Calculated properties

Ba3Ru2O7 (Cmmm) by r²SCAN+rVV10 → closest Ru–O contact distance 1.98 Å, closest Ba–O contact distance 2.71 Å
Zn2Ga5Al4 (P-1) by DFT (r2SCAN) → distance between nearest zinc atoms 2.69 Å, closest Ga–Al contact distance 2.79 Å, distance between nearest gallium atoms 2.83 Å
GdFe2Ge2 (I4/mmm) by DFT (r2SCAN) → closest Fe–Ge contact distance 2.45 Å, closest Gd–Ge contact distance 3.05 Å
cubic plutonium sesquioxide by r²SCAN+U → closest Pu–O contact distance 2.33 Å
ordered BaTa0.5Nb0.5O3 (Fm-3m) by DFT (r2SCAN) → closest Ta–O contact distance 2.03 Å, closest Nb–O contact distance 2.07 Å, closest Ba–O contact distance 2.90 Å
BaIrIn5 (P4/mmm) by DFT (r2SCAN) → closest Ir–In contact distance 2.81 Å, closest Ba–In contact distance 3.40 Å
CaAg6F12 (P1) by DFT (r2SCAN) → closest Ag–F contact distance 2.07 Å, closest Ca–F contact distance 2.19 Å
Pd4In3Sn (Im-3m) by DFT (r2SCAN) → closest Pd–In contact distance 2.84 Å, closest Pd–Sn contact distance 2.84 Å
SrAuBi (P63mc) by r²SCAN+rVV10 → closest Au–Bi contact distance 2.80 Å, closest Sr–Au contact distance 3.42 Å
ordered Sr2CuW0.8Mo0.2O6 (I4/m) by DFT (r2SCAN) → closest Mo–O contact distance 1.92 Å, closest W–O contact distance 1.92 Å, closest Cu–O contact distance 1.96 Å, closest Sr–O contact distance 2.63 Å
Ca2PdSi (P21/m) by DFT (r2SCAN) → closest Pd–Si contact distance 2.41 Å, closest Ca–Pd contact distance 2.88 Å
K3ZnBr5 (I4/mcm) by r²SCAN+rVV10 → closest Zn–Br contact distance 2.39 Å, closest K–Br contact distance 3.22 Å
Cu3In3SiSe8 (P-4) by r²SCAN+rVV10 → closest Si–Se contact distance 2.30 Å, closest Cu–Se contact distance 2.40 Å, closest In–Se contact distance 2.60 Å
TbGa3 (Pm-3m) by DFT (r2SCAN) → closest Tb–Ga contact distance 3.00 Å
La3Zr2TaN6 (C2/m) by DFT (r2SCAN) → closest Ta–N contact distance 2.18 Å, closest Zr–N contact distance 2.28 Å, closest La–N contact distance 2.60 Å
Ti2WFe5B2 (P4/mbm) by DFT (r2SCAN) → closest Fe–B contact distance 2.05 Å, closest W–Fe contact distance 2.45 Å, closest Ti–B contact distance 2.52 Å
Sr2ErGaS5 (Cmc21) by DFT (r2SCAN) → closest Ga–S contact distance 2.21 Å, closest Er–S contact distance 2.60 Å, closest Sr–S contact distance 2.98 Å
Rb4Ba2SnSb4 (Cc) by r²SCAN+rVV10 → closest Sn–Sb contact distance 2.82 Å, closest Ba–Sb contact distance 3.52 Å, closest Rb–Sb contact distance 3.53 Å
Sc3Cu4Si4 (Immm) by DFT (r2SCAN) → closest Cu–Si contact distance 2.24 Å, closest Sc–Si contact distance 2.86 Å, closest Sc–Cu contact distance 2.91 Å
Co4TeO8 (P-1) by r²SCAN+U → closest Co–O contact distance 1.88 Å, closest Te–O contact distance 1.92 Å
RbPuSnCl6 (P312) by r²SCAN+rVV10 → closest Pu–Cl contact distance 2.73 Å, closest Sn–Cl contact distance 2.83 Å, closest Rb–Cl contact distance 3.24 Å
Sc8In (I4/mmm) by DFT (r2SCAN) → closest Sc–In contact distance 3.18 Å, distance between nearest scandium atoms 3.21 Å
Bi6NbO12 (R-3) by DFT (r2SCAN) → closest Nb–O contact distance 2.00 Å, closest Bi–O contact distance 2.18 Å
MnTi3(PO4)6 (R3) by r²SCAN+U → closest P–O contact distance 1.51 Å, closest Mn–O contact distance 1.86 Å, closest Ti–O contact distance 1.91 Å
potassium molybdate (C2/m) by DFT (r2SCAN) → closest Mo–O contact distance 1.77 Å, closest K–O contact distance 2.67 Å
Ba8Pd2PtAu (P2/m) by DFT (r2SCAN) → closest Ba–Pt contact distance 3.15 Å, closest Ba–Pd contact distance 3.18 Å, closest Ba–Au contact distance 3.27 Å
RbMnPuCl6 (P-31c) by r²SCAN+U → closest Mn–Cl contact distance 2.56 Å, closest Pu–Cl contact distance 2.74 Å, closest Rb–Cl contact distance 3.30 Å
MnSiON (Pca21) by DFT (r2SCAN) → closest Si–O contact distance 1.68 Å, closest Si–N contact distance 1.76 Å, closest Mn–N contact distance 2.04 Å
LaGaPoO6 (P-31c) by DFT (r2SCAN) → closest Ga–O contact distance 1.99 Å, closest Po–O contact distance 2.04 Å, closest La–O contact distance 2.46 Å
indium fluoride (Pm-3m) by DFT (r2SCAN) → closest In–F contact distance 2.07 Å
MnFe6B2 (Immm) by DFT (r2SCAN) → distance between nearest boron atoms 1.77 Å, closest Fe–B contact distance 2.12 Å, closest Mn–Fe contact distance 2.40 Å
Hf2Zr (Cmcm) by DFT (r2SCAN) → distance between nearest hafnium atoms 3.13 Å, closest Hf–Zr contact distance 3.15 Å